| Compound | Case | Method | Remark | XPS chemical shift of Al 2p3/2 from the substrate component [eV] | Initial-state contribution to the Al 2p3/2 core-level shift relative to the substrate peak [eV] | Final-state term of ΔE_B(Al 2p3/2) relative to the substrate peak [eV] |
|---|---|---|---|---|---|---|
| Al2O3 (amorphous, 7.2 surface F per nm²) | surface Al atom (bonded to 3 O, and to F of the adsorbate; 2.8 Å below the adsorbate-free surface's top heavy atom) beside reacted XeF2 (split into Xe (with no bond to the surface) and 2 × F (on Al)), coverage 0.90 per nm² | r²SCAN ΔSCF on r²SCAN+rVV10 geometries | its lab check passed, but had no case like this; one small patch, and a learned potential made the glass; the surface is metastable, as it has a lower form; other products may be lower | 1.01 | 0.72 | 0.29 |